[r2SCAN+rVV10] a single Ni adatom on Cu(110) under 1.5% of biaxial compression: distance to the nearest Cu atom (at the easiest hop's saddle) = 2.28 Å, height above the clean surface's outermost atom (at the easiest hop's saddle) = 0.81 Å, Bader charge (at the easiest hop's saddle) = -0.05 e, magnitude of its Hirshfeld spin moment (at the easiest hop's saddle) = 0.67 μB